DFT results

We ran HSE06+D3(BJ) on hexagonal SiS₂ (space group P6₃22, no. 182) and found that its calculated min. direct gap is 2.828 eV.
We ran M06 on tetragonal Al₂SSe₂ (space group I4₁md, no. 109) (pressurized to 1 GPa) and found that its calculated min. direct gap is 4.192 eV.
We ran DD-r2SCANH on monoclinic C₁₀H₄F₃NO₂S (space group P2₁/c, no. 14) and found that its calculated min. direct gap is 5.501 eV.
We ran DFT (r2SCAN) on tetragonal AlTlPo₂ (space group I4/mcm, no. 140) ((001) in-plane biaxial strain of +1.5%) and found that its calculated min. direct gap is 0.586 eV.